triclinic FeNiCuKrS4 (space group #1) by r2SCAN+rVV10 (remark: the magnetic order is undecided) => maximum on-site magnetic moment 1.76 μ_B, magnetisation μ0M 0.04 T, absolute spin polarisation at the Fermi level 59 %, energy of the lowest non-ferromagnetic order relative to the ferromagnetic state -1 meV per magnetic atom